First-principles data

CsPbCl<sub>2</sub>I (space group Pmmm); TPSS; calculated E<sub>g</sub>^dir: 3.099 eV
iron cadmium oxide (FeCdO<sub>4</sub>) (space group Imma), at 9 GPa; WC; magnetic moment per atom: 0.33 μ_B/atom
SbGaP<sub>2</sub> (space group P3m1); DFT-LDA; enthalpy of formation: 0.08 eV/atom
vanadium tantalum oxide (VTaO<sub>4</sub>) (space group I-4m2), spins alternating (110) planes; GGA-PBEsol; cell parameter a: 3.902 angstrom; c: 9.303 angstrom; mass density: 6.937 g/cm3; nearest-neighbor distance averaged over all atoms: 1.975 angstrom